Computed values

According to HSE06, Ba$_{\mathrm{Hf}}$–V$_{\mathrm{O}}$ in monoclinic hafnium oxide (P2$_1$/c, No. 14) has a metastable transition level ε(0/+) measured from the VBM of 0.68 eV and a metastable transition level ε(0/+) measured down from the CBM of 5.01 eV.